| formula | functional | remark | result |
|---|---|---|---|
| single H trapped in an O vacancy in amorphous In2O3 (150-atom models) | HISS | a learned potential made the glass; not checked against measurements; leaves out levels buried in the valence band; some of its traps are shallow in r2SCAN, and may ionise in a larger cell | site-to-site spread (SD) of the occupied defect Kohn-Sham eigenvalue, charge state -1 0.31 eV |
| an O vacancy in amorphous In-Ta oxide (In:Ta = 5:1) | HSE06 (relaxed in HSE06) | a learned potential made the glass; probably too shallow; leaves out levels buried in the valence band; some of its traps are shallow in r2SCAN, and may ionise in a larger cell | site-to-site spread (SD) of the occupied defect Kohn-Sham eigenvalue, charge state 0 0.47 eV |
| single H at an O vacancy in amorphous In-Ga-Sn-Zn-O with atomic ratio In:Ga:Sn:Zn = 2:1:1:2 | r²SCAN | a learned potential made the glass; not checked against measurements; leaves out levels buried in the valence band; some of its traps are shallow in r2SCAN, and may ionise in a larger cell | site-to-site spread (SD) of the occupied defect Kohn-Sham eigenvalue, charge state -1 0.30 eV |
| an O vacancy in amorphous In-Ga-Zn oxide (In:Ga:Zn = 5:1:3) | HSE06 (relaxed in HSE06) | a learned potential made the glass; probably too shallow; leaves out levels buried in the valence band; some of its traps are shallow in r2SCAN, and may ionise in a larger cell | site-to-site spread (SD) of the occupied defect Kohn-Sham eigenvalue, charge state 0 0.27 eV |
| H at an O vacancy site in amorphous Sn Zn oxide with Sn and Zn in the atomic ratio 1:2 | HSE06 (relaxed in HSE06) | a learned potential made the glass; not checked against measurements; leaves out levels buried in the valence band; some of its traps are shallow in r2SCAN, and may ionise in a larger cell | site-to-site spread (SD) of the occupied defect Kohn-Sham eigenvalue, charge state -1 0.50 eV |